DFT-r2SCAN run on YScAl2N4 [R3m] finished: energy of formation = -1.55 eV per atom
r²SCAN+D3(BJ) run on AgCu7 [P4/mmm, no. 123] (remark: doubtful: it includes the strain energy of another functional's geometry) finished: energy of formation = 0.06 eV per atom
DFT-PBEsol run on Sr2Si2S5O [I4/mmm, no. 139] finished: energy of formation = -1.26 eV per atom
MACE-MPA-0 (machine-learned potential) run on trigonal lutetium trihydride finished: energy of formation = -0.69 eV per atom
DFT-HSE06 run on Ti5IrGa2 [I4/mmm] (remark: doubtful: it includes the strain energy of another functional's geometry) finished: energy of formation = -0.54 eV per atom
DFT (LDA) run on Fe2Ga2S5 [P6_3/mmc, no. 194] (remark: not the ground state; doubtful: it includes the strain energy of another functional's geometry) finished: energy of formation = -0.58 eV per atom
MACE-MPA-0 (machine-learned potential) run on GeCr2VSe4S2 [P1, no. 1] finished: energy of formation = -0.47 eV per atom
MACE-MPA-0 (machine-learned potential) run on VInGa3 [R-3m, no. 166] finished: energy of formation = -0.05 eV per atom
r²SCAN+rVV10 run on Hf2NiSi3 [Fmmm, no. 69] (remark: doubtful: it includes the strain energy of another functional's geometry) finished: energy of formation = -0.70 eV per atom
DFT-HSE06 run on Sr2NiRu3Ge4 [C222, no. 21] finished: energy of formation = -0.58 eV per atom
DFT-r2SCAN run on ordered BaCuP0.5Sb0.25As0.25 [Imm2, no. 44] (remark: doubtful: it includes the strain energy of another functional's geometry) finished: energy of formation = -0.85 eV per atom
PET-OMat-S (machine-learned potential) run on UNi2In [Fm-3m, no. 225] finished: energy of formation = -0.11 eV per atom
vdW-DF2 run on ordered CuInTe0.75Se0.25S [P1, no. 1] finished: energy of formation = -0.43 eV per atom
LAK run on Y3RhAgPdGa3 [P-6] (remark: doubtful: it includes the strain energy of another functional's geometry) finished: energy of formation = -0.68 eV per atom
DFT-HSE06 run on LiAgHgBr4 [I-4, no. 82] finished: energy of formation = -0.92 eV per atom
DFT-r2SCAN run on Y3Zn2Si4 [C2/m, no. 12] finished: energy of formation = -0.74 eV per atom
MS-PBEl run on Mg6Sn2O [P-3m1, no. 164] (remark: doubtful: it includes the strain energy of another functional's geometry) finished: energy of formation = -0.63 eV per atom
TM run on HfZrAg [I4mm] (remark: doubtful: it includes the strain energy of another functional's geometry) finished: energy of formation = -0.09 eV per atom
DFT-PBEsol run on Ti6NiAg3Al2 [I4mm, no. 107] finished: energy of formation = -0.16 eV per atom
BEEF-vdW run on Pd2B [Pnnm, no. 58] (remark: doubtful: it includes the strain energy of another functional's geometry) finished: energy of formation = -0.21 eV per atom
PET-OMat-S (machine-learned potential) run on ScZr4In5 [P4/mmm] finished: energy of formation = -0.35 eV per atom
DFT-PBEsol run on CsZnI3 [C2/m, no. 12] finished: energy of formation = -1.17 eV per atom
r²SCAN+D3(BJ) run on Nb2V2CN3 [P3m1, no. 156] (remark: doubtful: it includes the strain energy of another functional's geometry) finished: energy of formation = -1.09 eV per atom
r²SCAN+D4 run on CdBeHg2Te4 [I-42m, no. 121] (remark: doubtful: it includes the strain energy of another functional's geometry) finished: energy of formation = -0.32 eV per atom
mBEEF run on MgLaPd [P-62m, no. 189] (remark: doubtful: it includes the strain energy of another functional's geometry) finished: energy of formation = -0.74 eV per atom
DFT-HSE06 run on Mg2LaPd [Cmcm] (remark: doubtful: it includes the strain energy of another functional's geometry) finished: energy of formation = -0.63 eV per atom
DFT (LDA) run on ordered Rb4Si0.5Ge0.5O4 [P1, no. 1] (remark: doubtful: it includes the strain energy of another functional's geometry) finished: energy of formation = -2.06 eV per atom
DFT (LDA) run on orthorhombic lanthanum indate finished: energy of formation = -2.76 eV per atom
DFT-PBEsol run on ordered BeSnP0.5As1.5 [C2, no. 5] finished: energy of formation = -0.18 eV per atom
DFT-PBEsol run on Ba4SrCa3Te8 [R-3m] finished: energy of formation = -1.71 eV per atom
DFT-PBEsol run on Ba2ZnSb2 [Cmc2_1, no. 36] finished: energy of formation = -0.84 eV per atom
LAK run on KIrTeSe [C2/m] (remark: doubtful: it includes the strain energy of another functional's geometry) finished: energy of formation = -0.67 eV per atom